DFT results

low-density non-crystalline InGaZnO4 (mass density 5.53 g/cm³), O atom (bonded to 3 In and 1 Zn; 3.25 Å from the defect) at an O vacancy holding two H (charge +2; as one H on metal and a hydroxyl; the missing O was bonded to 3 In and 1 Ga; nearest metals Ga at 1.9 Å, In at 2.3 Å, In at 2.4 Å, In at 2.6 Å and In at 3.5 Å) / DFT (r2SCAN) (remark: not checked against measurements; a learned potential made the glass; includes a lasting rearrangement of the glass; without the cell's charged background, about 0.2 eV higher per unit of positive charge; with the core hole its sign may differ) / O 1s binding energy shift in the initial-state approximation, relative to the O mean in the pristine film -0.28 eV / O 1s BE shift (initial state only, same atom, defective minus pristine) 0.06 eV
HfO2, recoiling O atom, monoclinic baddeleyite structure, axes a < b < c, β = 99°, bonded to 3 Hf, 192-atom cell at 0 K, kicked along [-1 -0.35 0.36], 68° from pointing at a bonded neighbour, on a line that passes 0.8 Å from the Hf atom 3.5 Å ahead, one trajectory after a recoil of 35.7 eV / PBEsol on r2SCAN geometries (remark: not checked against measurements) / stored energy of the relaxed damage 4.85 eV
(100)-oriented ZrN with a clean surface, etch step *NH + HBr(g) → Br (on 1 Zr) + *NH-H (HBr splitting its H-Br bond; once the site has reacted with 1 HBr), 1.36 nm² surface cell / r2SCAN+rVV10 (remark: not checked against measurements; a barrierless path may exist) / energy barrier from the adsorbed state 0.48 eV / energy of the transition state relative to the isolated reactants -0.36 eV / Ea,rev 2.03 eV
ruthenium [P63/mmc], coherent twin boundary on (10-11) / RPBE on r2SCAN geometries (remark: not checked against measurements) / planar fault energy 533 mJ/m²
the gas-phase dissociative ionization e⁻ + POBr → PO + Br⁺ + 2 e⁻ / CCSD(T)//ωB97X-D3(BJ) (remark: not checked against measurements) / 0 K thermochemical threshold energy 14.68 eV
hydroxylated monoclinic ZrO2(-111), with 4.5 bridging OH per nm², reaction Mo(C6H6)2 → Mo(C6H6)* + C6H6, 1.33 nm² cell, gas at 10 Pa / transition-state theory on optB88-vdW//r2SCAN+rVV10 (remark: r2SCAN+rVV10 missed its lab check on sticking probabilities; a lower path may exist; from a constrained structure, not a true saddle; with estimated vibrations) / Arrhenius parameter Ea for the rate constant from the adsorbed state at 250 °C 2.17 eV / log10 of the rate constant from the adsorbed state in s⁻¹ at 250 °C -8.6
aqueous-phase reaction of HF2⁻ with SiH2(OH)-SiF3 (Si cluster model) that breaks the Si-Si bond, extra explicit waters: 3, etchant: 1 M, mechanism: associative / LC-ωPBE-D3(BJ)/SMD//B3LYP-D4 (remark: this method missed its lab check; the change with temperature is unreliable) / log10 of the Eyring rate constant per bond (s⁻¹) at 80 °C and 1 M etchant 4.6
hydroxylated α-Al2O3(0001) (15.3 bridging OH/nm²), Al atom (in AlCl2; bonded to 2 Cl, and to 3 O of the surface) of the adsorbed product of the step O-H* + AlCl3 → O-AlCl2* + HCl, adsorbate coverage of 0.73 per nm² / HSE06 ΔSCF on r2SCAN+rVV10 geometries (remark: not checked against measurements; the product may have lower forms) / Al 2p3/2 chemical shift referenced to the aluminum atom bonded to 3 Cl in the free AlCl3 molecule -4.03 eV
K + Ta system (two neutral atoms in free space), lowest electronic state obtained, classical binary collision, repulsive part of the potential only, energy in the centre-of-mass frame / scalar-relativistic LDA (remark: not checked against measurements) / momentum transfer cross-section σmt at a collision energy of 100 eV 4.25 Å² / momentum transfer cross-section σmt at a collision energy of 300 eV 2.61 Å² / momentum transfer cross-section σmt at a collision energy of 1000 eV 1.41 Å² / momentum transfer cross-section σmt at a collision energy of 3000 eV 0.735 Å²
LiPdGa2 [Fm-3m], after r2SCAN structural relaxation / LAK + Boltzmann transport with a constant mean free path (remark: the same calculation in r2SCAN missed its lab check) / Hall carrier density at 295 K from the absolute value of the average Hall coefficient 2.52 ×10²² cm⁻³ / μH(295 K) per nm of mean free path 2.19 cm² V⁻¹ s⁻¹
clean (100)-oriented TiN surface, surface Ti atom (bonded to 5 N, and to N of the adsorbate; level with the adsorbate-free surface's top heavy atom; one of 2 alike) beside the adsorbed product of the step SiMe2(NMe2)2 → SiMe2(NMe2)* + NMe2*, adsorbate coverage of 0.86 per nm² / RPBE ΔSCF on r2SCAN+rVV10 geometries (remark: its lab check passed, but had no case like this; the product may have lower forms) / Ti 2p3/2 core-level shift with respect to the substrate line 0.21 eV
amorphous indium gallium zinc oxide with an atomic ratio of In:Ga:Zn = 1:1:2, O atom (bonded to 2 In and 2 Zn; 2.85 Å from the defect) at interstitial H (charge -1; as a hydroxyl; nearest metals Zn at 2.5 Å, Zn at 2.6 Å, Ga at 2.9 Å, In at 3.4 Å and Ga at 3.5 Å) / DFT (r2SCAN) (remark: not checked against measurements; a learned potential made the glass; metals trap two of the electrons, and in HSE06 such forms are almost never as stable as charge +1; without the cell's charged background, about 0.2 eV higher per unit of positive charge; with the core hole its sign may differ) / O 1s binding energy shift in the initial-state approximation, relative to the O mean in the pristine film 0.06 eV / O 1s BE shift (initial state only, same atom, defective minus pristine) -0.05 eV